DFT results

Calculations on Sr substituting for Ba (site 1 of 2) in Ba3Fe2ZnO9 (space group P-3m1) (1 in 6) with DFT (PBEsol) yield an electronic DOS in a window of about ±0.4 eV centered on the Fermi energy of 0.305 states/eV per atom, a spin polarization near the Fermi level of -17.18 %, a net spin magnetisation per cell of 12.29 μ_B and a largest atomic spin magnetic moment of 2.308 μ_B. With r2SCAN meta-GGA, we obtain for neutral vanadium on the Sc site in ScV<sub>2</sub>Ga<sub>4</sub> (space group I4/mmm, No. 139) (28 atoms/cell) an electronic DOS in a window of about ±0.4 eV centered on the Fermi energy of 0.504 states/eV per atom, a spin polarization near the Fermi level of 11.20 %, a net spin magnetisation per cell of 0.823 μ_B and a largest atomic spin magnetic moment of 2.366 μ_B. Calculations on V<sub>Ge</sub>[0] (site 2 of 3) in La<sub>2</sub>PdCu<sub>3</sub>Ge<sub>4</sub> (space group P-4m2, No. 115) (30 atoms/cell) with HSE06 hybrid DFT yield an electronic DOS in a window of about ±0.4 eV centered on the Fermi energy of 0.354 states/eV per atom. Calculations on As<sub>Se</sub> (next to 1 Mo and 2 Ti) in a sheet of TiMoSe<sub>4</sub> (x_As = 12.5%) with v2-sregTM yield an electronic DOS in a window of about ±0.4 eV centered on the Fermi energy of 0.668 states/eV per atom. With r2SCAN meta-GGA, we obtain for Mn<sub>Co</sub>[0] (8-fold site) in MnCo<sub>2</sub>Ga<sub>4</sub> (space group P4/mmm, No. 123) (28 atoms/cell) (remark: doubtful) an electronic DOS in a window of about ±0.4 eV centered on the Fermi energy of 0.467 states/eV per atom and a largest atomic spin magnetic moment of 3.313 μ_B. With r2SCAN meta-GGA, we obtain for Ti<sub>In</sub> (11-fold site) in Pd<sub>2</sub>In<sub>3</sub> (space group P-3m1, No. 164) (x_Ti = 5.56%) an electronic DOS in a window of about ±0.4 eV centered on the Fermi energy of 0.323 states/eV per atom. Calculations on Co<sub>i</sub>[0] in Co<sub>2</sub>BiO<sub>6</sub> (space group P-31m, No. 162) (27 atoms/cell) with r2SCAN meta-GGA yield an electronic DOS in a window of about ±0.4 eV centered on the Fermi energy of 0.473 states/eV per atom, a spin polarization near the Fermi level of -10.64 %, a net spin magnetisation per cell of 0.536 μ_B and a largest atomic spin magnetic moment of 0.064 μ_B. With r2SCAN+SOC, we obtain for Pd<sub>Ga</sub>[0] in Pd<sub>4</sub>Cu<sub>3</sub>Ga (space group I4/mmm, No. 139) (32 atoms/cell) an electronic DOS in a window of about ±0.4 eV centered on the Fermi energy of 0.350 states/eV per atom. With r2SCAN+SOC, we obtain for Ge<sub>Si</sub> in Y<sub>2</sub>PtSi<sub>3</sub> (space group P6/mmm, No. 191) (site fraction 1/12) an electronic DOS in a window of about ±0.4 eV centered on the Fermi energy of 0.310 states/eV per atom. Calculations on Au<sub>Cu</sub> (site 4 of 4) in Cu<sub>11</sub>Al (space group P-62m, No. 189) (site fraction 1/33) with OFR2 (remark: doubtful) yield an electronic DOS in a window of about ±0.4 eV centered on the Fermi energy of 0.281 states/eV per atom. With r2SCAN+rVV10, we obtain for Ge<sub>Si</sub> in CsCl-type FeSi (site fraction 1/16) an electronic DOS in a window of about ±0.4 eV centered on the Fermi energy of 0.436 states/eV per atom. Calculations on Ge<sub>As</sub> in Sc<sub>3</sub>AsS<sub>2</sub> (space group C2/m, No. 12) (site fraction 1/5) with HSE06 hybrid DFT yield an electronic DOS in a window of about ±0.4 eV centered on the Fermi energy of 0.342 states/eV per atom. With DFT-LDA, we obtain for a neutral V vacancy in VMoMn4 (space group F-43m) (24-atom cell) an electronic DOS in a window of about ±0.4 eV centered on the Fermi energy of 1.391 states/eV per atom. Calculations on Cd substituting for Al (next to 6 Al and 6 V) in V2Al3 (space group P4/m) (1 in 18) with DFT-LDA yield an electronic DOS in a window of about ±0.4 eV centered on the Fermi energy of 0.731 states/eV per atom. With HSE06 hybrid DFT, we obtain for Al substituting for W in δ-WN (space group P-6m2) (1 in 18) an electronic DOS in a window of about ±0.4 eV centered on the Fermi energy of 0.409 states/eV per atom. With DFT (PBEsol), we obtain for TaRhSi (space group Pnma, No. 62) an electronic DOS in a window of about ±0.4 eV centered on the Fermi energy of 0.340 states/eV per atom. Calculations on As<sub>Sn</sub> in Pd<sub>6</sub>SnBi<sub>2</sub> (space group Cm, No. 8) (site fraction 1/4) with HSE06 hybrid DFT yield an electronic DOS in a window of about ±0.4 eV centered on the Fermi energy of 0.266 states/eV per atom. Calculations on Te<sub>Rh</sub>[0] (4-fold site) in Rh<sub>2</sub>Te (space group P31m, No. 157) (27 atoms/cell) with HSE06 hybrid DFT (remark: doubtful: a label or description may not fit the structure that was computed) yield an electronic DOS in a window of about ±0.4 eV centered on the Fermi energy of 0.312 states/eV per atom. With DFT (PBEsol), we obtain for Ba<sub>2</sub>PtZn<sub>3</sub>Ga<sub>4</sub> (space group P-4m2, No. 115) an electronic DOS in a window of about ±0.4 eV centered on the Fermi energy of 0.488 states/eV per atom. Calculations on Zn<sub>Ga</sub> (10-fold site) in ScIr<sub>2</sub>Ga<sub>4</sub> (space group R-3m, No. 166) (site fraction 1/16) with mBEEF yield an electronic DOS in a window of about ±0.4 eV centered on the Fermi energy of 0.445 states/eV per atom. Calculations on HfCo<sub>4</sub>Ga<sub>3</sub> (space group P4/mmm, No. 123) with DFT (PBEsol) yield an electronic DOS in a window of about ±0.4 eV centered on the Fermi energy of 0.677 states/eV per atom. With r2SCAN+D3(BJ), we obtain for Si<sub>Te</sub> (6-fold site) in Bi2Te3-type In<sub>2</sub>Te<sub>3</sub> (space group R-3m, No. 166) (site fraction 1/21) an electronic DOS in a window of about ±0.4 eV centered on the Fermi energy of 0.428 states/eV per atom. With r2SCAN meta-GGA, we obtain for In4Ga2Sb5P (space group C2) an electronic DOS in a window of about ±0.4 eV centered on the Fermi energy of 0.514 states/eV per atom and a ΔE<sub>mix</sub> vs. C2/m In<sub>2</sub>GaSb<sub>3</sub> and C2/m In<sub>2</sub>GaP<sub>3</sub> of 4.294 meV/atom. With rSCAN, we obtain for Sn3Si5CGe7 (space group Cm) an electronic DOS in a window of about ±0.4 eV centered on the Fermi energy of 0.075 states/eV per atom. With DFT (PBEsol), we obtain for Au<sub>6</sub>CuIn<sub>3</sub> (space group R-3, No. 148) an electronic DOS in a window of about ±0.4 eV centered on the Fermi energy of 0.310 states/eV per atom. With r2SCAN meta-GGA, we obtain for Sb<sub>Ga</sub>[0] in Hf<sub>5</sub>Ga<sub>2</sub>Sb (space group Fmmm, No. 69) (32 atoms/cell) an electronic DOS in a window of about ±0.4 eV centered on the Fermi energy of 0.845 states/eV per atom. With DFT-LDA, we obtain for Mg<sub>2</sub>Rh<sub>3</sub>Si (space group Cmmm, No. 65) an electronic DOS in a window of about ±0.4 eV centered on the Fermi energy of 0.251 states/eV per atom. Calculations on La<sub>2</sub>Ni<sub>2</sub>O<sub>5</sub> (space group C2/c, No. 15) with DFT (PBEsol) (remark: doubtful: the moment doesn't fit the electron count, so bands are partly filled on this k-mesh) yield an electronic DOS in a window of about ±0.4 eV centered on the Fermi energy of 0.249 states/eV per atom, a spin polarization near the Fermi level of -39.99 % and a largest atomic spin magnetic moment of 0.990 μ_B. Calculations on Zn<sub>Ni</sub> in MnNiN<sub>2</sub> (space group I-42d, No. 122) (site fraction 1/8) with HSE12 yield an electronic DOS in a window of about ±0.4 eV centered on the Fermi energy of 0.389 states/eV per atom. Calculations on SrTi<sub>4</sub>O<sub>8</sub> (space group R-3m, No. 166) with r2SCAN meta-GGA yield an electronic DOS in a window of about ±0.4 eV centered on the Fermi energy of 0.575 states/eV per atom. With HSE06 hybrid DFT, we obtain for a neutral Ta vacancy (next to 6 Mo, 2 Nb and 6 Ta) in Ta4NbMo3 (space group Pmmm) (32-atom cell) an electronic DOS in a window of about ±0.4 eV centered on the Fermi energy of 0.759 states/eV per atom. With HSE06 hybrid DFT, we obtain for As<sub>Ni</sub> in fcc Ni (site fraction 1/27) (remark: doubtful: the cells may be in different spin or electronic states, so their differences needn't come from the stated change) an electronic DOS in a window of about ±0.4 eV centered on the Fermi energy of 0.425 states/eV per atom, a spin polarization near the Fermi level of -43.62 %, a net spin magnetisation per cell of 22.15 μ_B and a largest atomic spin magnetic moment of 0.971 μ_B.